Simulation summary

| Formula | Symmetry | System | Functional | Strain-induced change in total energy [meV per atom] | σ_uniaxial (tensile > 0) [GPa] |
|---|---|---|---|---|---|
| Mg2AgCd | Fm-3m | +2% strain applied along the [111] axis | PET-MAD-S 1.6 (machine-learned potential) | 2.691 | 2.186 |